We ran r²SCAN on HSE06 geometries on a nearest-neighbor Mg_Zn–W_In pair in indium gallium zinc oxide (InGaZnO₄) [P2/m] (Ga and Zn arranged in rows, spin-1/2 defect of charge +2, on the In site surrounded by 6 O at 2.19 Å on average, symmetry close to C1) (remark: sensitive to the k-mesh) and found that its integrated spin density summed over all Ga sites is 0.01 electrons, its integrated spin density summed over all In sites is 0.04 electrons, its integrated spin density summed over all Mg sites is 0.00 electrons, its integrated spin density summed over all O sites is 0.21 electrons, its integrated spin density summed over all W sites is 0.74 electrons and its integrated spin density summed over all Zn sites is 0.00 electrons.
When the point defect Mo_Ga in wurtzite gallium(III) nitride [P6₃mc] (q = +1, S = 1, approx. C3v) is calculated with PBEsol on HSE06 geometries, the integrated spin density summed over all Ga sites is 0.19 electrons, the integrated spin density summed over all Mo sites is 1.45 electrons and the integrated spin density summed over all N sites is 0.37 electrons.
We ran DD-PBE0 on HSE06 geometries on the point defect Ga_Zr in monoclinic zirconium oxide (net charge +1, spin quantum number 1, approx. C1 local symmetry) (remark: a lower, rearranged state exists) and found that its integrated spin density summed over all Ga sites is -0.01 electrons, its integrated spin density summed over all O sites is 2.07 electrons and its integrated spin density summed over all Zr sites is -0.06 electrons.
When a nearest-neighbor O_P–Hᵢ pair in 3C-gallium(III) phosphide (charge state +1, total spin 1/2, point group approx. Cs) is calculated with r²SCAN on HSE06 geometries (remark: this charge is never the stable one), the integrated spin density summed over all Ga sites is 0.43 electrons, the integrated spin density summed over all H sites is 0.24 electrons, the integrated spin density summed over all O sites is 0.08 electrons and the integrated spin density summed over all P sites is 0.25 electrons.
When the point defect Te_O in monoclinic gallia (+1 charge state, spin-1/2, at the O site with 3 Ga neighbors at an average distance of 1.91 Å, near-Cs symmetry) is calculated with r²SCAN on HSE06 geometries (remark: this charge is never the stable one), the integrated spin density summed over all Ga sites is 0.06 electrons, the integrated spin density summed over all O sites is 0.41 electrons and the integrated spin density summed over all Te sites is 0.53 electrons.
When a nearest-neighbor Ga_In–Zn_In pair in bixbyite indium sesquioxide (0 charge state, spin-1/2, at In sites with 6 and 6 O neighbors at average distances of 2.18 and 2.19 Å respectively, near-C1 symmetry) is calculated with r²SCAN on HSE06 geometries (remark: a lower, rearranged state exists), the integrated spin density summed over all Ga sites is -0.01 electrons, the integrated spin density summed over all In sites is -0.02 electrons, the integrated spin density summed over all O sites is 1.02 electrons and the integrated spin density summed over all Zn sites is 0.01 electrons.